Simulation summary

cubic Si (silicon) [Fd-3m], primary Si recoil, bonded to 4 Si, 144-atom cell at 0 K, kicked about 3° off [311], 32° from pointing at a bonded neighbour, on a line that passes 1.2 Å from the Si atom 2.0 Å ahead, one trajectory after a recoil of 11.9 eV | r2SCAN molecular dynamics | potential energy relative to the perfect crystal at 3.76 fs 0.87 eV | potential energy relative to the perfect crystal at 5.05 fs 1.57 eV | potential energy relative to the perfect crystal at 7.79 fs 3.47 eV | potential energy relative to the perfect crystal at 10.92 fs 5.19 eV | potential energy relative to the perfect crystal at 16.87 fs 4.89 eV | potential energy relative to the perfect crystal at 25.93 fs 6.02 eV